Simulation summary

HSE06+D3 gives rhombohedral CS14 [R-3m, No. 166] a computed smallest direct gap of 3.775 eV.